Calculated properties

| Compound | Case | Functional | Remark | Fraction of reflected electrons that keep their in-plane wavevector | Fraction of electrons reflected into another band |
|---|---|---|---|---|---|
| fcc copper (100) surface with 4.9 nitrogen atoms per square nanometer, deposited at random sites and annealed | mean of 2 samples, 102 Å² surface cell | r2SCAN | not checked against measurements; some of the deposited atoms didn't stay | 0.51 | 0.00 |
| ruthenium (101̄0) surface (hcp) with one nitrogen adatom in each surface cell | cut with its top layer 0.78 Å above the next, 92 Å² surface cell | r2SCAN | not checked against measurements | 0.64 | 0.56 |
| fcc Rh(100) roughened by 0.75 monolayer of its own atoms on random lattice sites | mean of 2 samples, 116 Å² surface cell | r2SCAN | not checked against measurements | 0.37 | 0.46 |
| fcc Al(111) surface with one C adatom per surface cell | 111 Å² surface cell | r2SCAN | not checked against measurements | 0.59 | 0.05 |